| Formula | Space group | Case | Theory | Remark | Result |
|---|---|---|---|---|---|
| an extra Ru atom in amorphous silicon oxycarbide with 9% C and no H | - | charge +1, mean over cells' lowest sites | DFT (r2SCAN) | the glass is a bond-switching model | electrons lost by Ru according to Bader charge analysis 0.31 e; total magnetic moment 1.7 Bohr magnetons |
| an extra Ru atom in amorphous Ga2O3 | - | charge +2, mean over cells' lowest sites | DFT (r2SCAN) | a learned potential made the glass; charge or spin leaves the guest in some cells; an electronic state is unsure | electrons lost by Ru according to Bader charge analysis 1.32 e; total magnetic moment 0 Bohr magnetons |
| bare Ru(0001) | - | surface Ru atom (bonded to 9 Ru, and to 2 C of the adsorbate; level with the adsorbate-free surface's top heavy atom; one of 2 alike) beside intact adsorbed MgCp2, coverage 0.99 per nm² | r2SCAN on r2SCAN+rVV10 geometries | partly dissociated, with a bond stretched by over 18% | atoms-in-molecules (AIM) charge on Ru in the ground state 0.09 e; final-state partial charge on Ru from Bader analysis, including the charge of the core hole -0.20 e |
| Ru adatom on a free-standing 1H-MoS2 monolayer with a nearest-neighbour S divacancy in the top layer | - | adsorbed from above | r2SCAN+rVV10 | - | electrons lost by Ru according to Bader charge analysis 0.12 e; atomic moment of ruthenium by Hirshfeld analysis 1.83 Bohr magnetons; total magnetic moment 2 Bohr magnetons; minimum Ru–Mo distance 2.48 Å; minimum Ru–S distance 2.59 Å |
| Ru adatom on a free-standing 1H-WSe2 monolayer with a nearest-neighbour Se divacancy in the top layer | - | adsorption site on approach from below | r2SCAN+rVV10 | - | electrons lost by Ru according to Bader charge analysis 0.21 e; atomic moment of ruthenium by Hirshfeld analysis 1.40 Bohr magnetons; total magnetic moment 2 Bohr magnetons; minimum Ru–Se distance 2.36 Å; minimum Ru–W distance 2.73 Å |
| bare RuAl(110) | - | surface Ru atom (bonded to H, 6 Al and 4 Ru, and to Si of the adsorbate; 0.1 Å above the adsorbate-free surface's top heavy atom; one of 2 alike) beside reacted SiH4 (split into SiH2 (on Ru) and 2 × H (on Ru)), coverage 1.00 per nm² | r2SCAN on r2SCAN+rVV10 geometries | other products may be lower | atoms-in-molecules (AIM) charge on Ru in the ground state -1.77 e; final-state partial charge on Ru from Bader analysis, including the charge of the core hole -1.64 e |
| cubic titanium nitride | Fm-3m, cubic | vacancy-mediated migration of Ru, substitutional on the N site, paired with V_N | DFT (r2SCAN) | - | Bader atomic charge of ruthenium in the transition-state configuration -1.14 e; Ru magnetic moment at the saddle point 0.0 Bohr magnetons; transition-state relaxation volume 20.1 Å3; closest Ru-N contact in the saddle-point configuration 2.05 Å; closest Ru-Ti contact in the saddle-point configuration 2.18 Å |
| one Ru interstitial in phosphorus-doped silica glass with one P per eight Si | - | 0 charge state, average over supercells | DFT (r2SCAN) | the glass is a bond-switching model | Bader atomic charge of Ru at the migration starting point 0.62 e; total magnetization at the starting point of the migration path 2 Bohr magnetons; shortest interatomic distance to Ru in the initial state of migration 1.94 Å; strain energy of the glass in the initial state of migration 5.34 eV |
| single Ru atom on freestanding pristine monolayer GaS | - | at the relaxed adatom position | r2SCAN+rVV10 | - | electrons lost by Ru according to Bader charge analysis 0.32 e; atomic moment of ruthenium by Hirshfeld analysis 1.70 Bohr magnetons; total magnetic moment 2 Bohr magnetons; minimum Ru–S distance 2.42 Å |
| trigonal diniobium nitride | P-31m, trigonal | vacancy-mediated migration of Ru, substitutional on the Nb site, paired with V_Nb | DFT (r2SCAN) | a structure wasn't relaxed in its final electronic state | Bader atomic charge of ruthenium in the transition-state configuration -0.33 e; Ru magnetic moment at the saddle point 0.0 Bohr magnetons; transition-state relaxation volume -4.7 Å3; closest Ru-N contact in the saddle-point configuration 2.11 Å; closest Ru-Nb contact in the saddle-point configuration 2.52 Å |
| TiB2 | P6/mmm | Ru on B's site | DFT (r2SCAN) | - | QTAIM atomic charge q(Ru) -1.25 e; magnetic moment on the Ru atom 0.0 Bohr magnetons; defect relaxation volume 16.9 Å3; minimum Ru-B distance 1.96 Å; minimum Ru-Ti distance 2.47 Å |
| tetragonal copper dialuminide | I4/mcm, tetragonal | Ru on the Cu site | DFT (r2SCAN) | - | QTAIM atomic charge q(Ru) -4.17 e; magnetic moment on the Ru atom 0.0 Bohr magnetons; defect relaxation volume 3.9 Å3; minimum Ru-Cu distance 2.51 Å; minimum Ru-Al distance 2.53 Å |